First-principles data

We ran r2SCAN on Re at the Σ3 (110) twist grain boundary in bcc Mo (most stable site, one solute atom per 0.84 nm²) and found that its distance from the Re solute to the nearest Mo atom is 2.69 Å, its Bader charge of the rhenium solute is -0.80 e and its Voronoi volume of the Re solute is 15.7 Å3.